Calculated properties

Calculations on Zn6SSe2Te3 (Pmm2) with Stillinger-Weber (force field) yield a bulk modulus of 79 GPa.
With HSE06+D3, we obtain for C51H33Cl3O4S4 (P1) a mean electron effective mass of 5.26 electron masses.
Calculations on ordered ScNi2Si0.5Ge0.5C (Amm2) with r2SCAN+rVV10 (remark: doubtful: the average over energy may be far from the value at the Fermi level itself, and can even change the other way) yield a density of states within about 0.2 eV of the Fermi level of 0.693 states/eV per atom.
With LDA, we obtain for AuCsSe2 (P4/mbm) (at 1 gigapascals) a theoretical smallest direct gap of 1.121 eV.
Calculations on TcCa2O4 (I4/mmm) with r²SCAN yield a reflectance at 589 nm of 10.08 %, a refractive index at 589 nm of 0.546, an extinction coefficient at 589 nm of 0.198, a refractive index at 193 nm of 2.088 and an extinction coefficient at 193 nm of 0.955.
With PBEsol, we obtain for Sr2AsCl (R-3m) an elastic Debye temperature of 232.4 K.
Calculations on ZnMg2S2Se (C2) with PBEsol yield a lowest optical phonon at the zone centre (negative if imaginary) of 70.48 cm⁻¹, a mean electronic relative permittivity of 6.628 and a long-wavelength refractive index (mean over directions) of 2.575.
Calculations on Ni3CoPd2Ir2Si4 (Fmm2) (Fmm2-type ordering) with PBEsol yield a density of states within about 0.4 eV of the Fermi level of 0.538 states/eV per atom.
Calculations on CrMo8 (I4/mmm) with r²SCAN yield a volume of 15 Å³ per atom.
With M08-HX, we obtain for C6H12Se2 (P-1) (at 2 gigapascals) a theoretical smallest direct gap of 5.213 eV.
Calculations on scandium sesquiselenide (Immm) with MACE-MPA-0 (machine-learned potential) yield a formation energy of -1.3 eV per atom.
With PBEsol, we obtain for ordered Ga2S2Se0.5Te0.5 (C2/m) a lattice constant a of 10.19 Å, a lattice constant b of 4.230 Å, a lattice constant c of 10.20 Å, a density of 5.326 g/cm³, a mean distance to the nearest neighbour of 2.553 Å and a β of the conventional cell of 119.5 °.
Calculations on TiZr2C2 (Immm) with r2SCAN+SOC yield a theoretical band gap of 0.0 eV.
Calculations on AgK5As2 (R-3m) (lattice fixed to that of Rb5AgAs2) with HSE06 yield a mean electron effective mass of 0.17 electron masses.
Calculations on Ti2GaC (R3m) (-1% uniaxial strain along [1-100]) with HSE06 yield a volume of 13 Å³ per atom.
With HSE06+D3(BJ), we obtain for C6H22Br4N2Sn (P-1) (remark: doubtful) a hole mass (harmonic mean over directions) of 2.929 m_e.
Calculations on ordered Cd0.6Zn0.4Se0.6Te0.4 (Cm) (under uniaxial strain of -0.75% in the [100] direction) with vdW-DF-cx yield a mean electron effective mass of 0.07 electron masses.
With PET-MAD-S 1.6 (machine-learned potential), we obtain for Ge2Pb7C3 (Cm) a formation energy of 0.7 eV per atom.
Calculations on C4H3Cl2NS (P21/c) (at 3 GPa) with RS-DDH yield a theoretical band gap of 5.1 eV.
Calculations on Al3Mn (P42/mnm) (+0.8% (001) biaxial strain) with PBEsol yield a net magnetic moment of 0.2 μB per atom.
With mBEEF, we obtain for orthorhombic Sb2Se3 (Pnma) a theoretical band gap of 1.1 eV. As measured, it has a band gap of 1.2 eV (orthorhombic).
Calculations on Al6InP7 (R3m) with r²SCAN yield a volume of 21 Å³ per atom.
With MN15-L, we obtain for Al4PtNiIr4Mn2Hf4 (I-42m) a density of states within about 0.4 eV of the Fermi level of 0.404 states/eV per atom.
With SOGGA, we obtain for PdNiSn (P4/nmm) a volume of 15 Å³ per atom.